Calculated properties

| Formula | Space group | Functional | Cohesion energy [eV atom⁻¹] | experimental value |
|---|---|---|---|---|
| B2 SrO | - | AFQMC | 4.816 | SrO (Fm-3m): cohesive energy 5.2 eV per atom (atomization enthalpy at 298 K, from measured heats, thermochemical cycle) |
| akimotoite (MgSiO3) | #148 | AFQMC | 5.947 | - |
| TeS2 | Fdd2 | AFQMC | 2.617 | - |
| LiHSe | Cc | AFQMC | 2.963 | - |
| TeO2 | #5 | AFQMC | 3.595 | TeO2 (P41212): cohesive energy 3.495 eV per atom |
| LiMg2AlO4 | #121 | AFQMC | 5.364 | - |
| CaO2 | #63 | AFQMC | 4.527 | - |
| BeZnSe2 | #160 | AFQMC | 3.438 | - |
| Li2Al2S3Se | C2 | AFQMC | 4.231 | - |
| AlN | #160 | AFQMC | 5.823 | AlN (wurtzite, P63mc): cohesive energy 5.8 eV per atom |
| CaC2 | #136 | AFQMC | 5.752 | - |
| CdCN2 | #119 | AFQMC | 4.456 | - |